{"compound": "Ta segregated at the Σ9 (114)[1-10] symmetric tilt grain boundary in fcc Cu", "system": "1 solute atom per 1.08 nm²", "method": "r²SCAN", "remark": "not checked against measurements", "surface segregation energy from a substitutional site in bulk Cu, solute at its most stable site on either fracture surface (negative if bound) [eV]": -0.21}